DFT results

[PBEsol] La4RuAu (C2/c), (110) surface, 13.9 Å film: DOS within ~0.2 eV of EF = 1.078 states/eV per atom
[HSE06] Co₂Pt₅Ni₅ (C2/m, monoclinic), neutral cobalt vacancy defect, 36-atom cell (remark: doubtful: the cells may be in different spin or electronic states, so their differences needn't come from the stated change): DOS within ~0.4 eV of EF = 0.332 states/eV per atom, spin polarisation near the Fermi level = -33.83 %, M_tot per cell = 31.21 μB, maximum spin magnetic moment on a single atom = 2.420 μB
[r²SCAN+SOC] Ir₂Rh₂Zn₂AlIn (P-42m, tetragonal) (remark: doubtful: it includes the strain energy of another functional's geometry): ΔE_mix vs. P-43m IrRhZnAl and P-43m IrRhZnIn = 27.58 meV/atom
[MACE-MPA-0 (machine-learned potential)] Zr₃Ga₅ (Cmcm, orthorhombic), gallium-site aluminum (site 1 of 3), 1 in 20: substitutional energy = 0.2 eV
[HSE06] PdAg₃(10-11) surface (P6₃/mmc, hexagonal), 10.1 Å film: DOS within ~0.2 eV of EF = 0.189 states/eV per atom
[MACE-MPA-0 (machine-learned potential)] TiW2CrN2 (P4mm): bulk elastic modulus = 281 GPa
[PBEsol] La₂Cu₃Si (P6₃/mmc, hexagonal): DOS within ~0.4 eV of EF = 0.430 states/eV per atom, GH = 48.20 GPa, E_VRH = 122.9 GPa, single-crystal elastic constant C11 = 147.7 GPa, single-crystal elastic constant C12 = 64.19 GPa, single-crystal elastic constant C13 = 54.75 GPa
[MACE-MPA-0+D3(BJ) (machine-learned potential)] Be₂Si₂As₃P (C2, monoclinic): aggregate shear-wave velocity VS = 3.550 km/s, Debye temperature ΘD from the average sound velocity = 449.5 K
[mTASK] Al₄Ga₄SeSTe₁₀ (P1, triclinic): directional harmonic mean hole mass ⟨1/mh*⟩⁻¹ = 0.619 m₀
[PBEsol+SOC] MgTbNi (Cmcm): total magnetic moment per atom = 2.0 μB per atom
[BEEF-vdW] Sc4SSe5 (C2/m), P substituting for Se (site 1 of 3), 1 in 15 (remark: doubtful: it includes the strain energy of another functional's geometry): substitutional energy = 1.7 eV
[r2SCAN] NbMo₃Al₂C₂ (P3m1, trigonal), neutral aluminum on the molybdenum site (site 3 of 3), 32-atom cell: average displacement of first-nearest-neighbor atoms away from the defect site = -0.036 Å, maximum host-atom displacement = 0.078 Å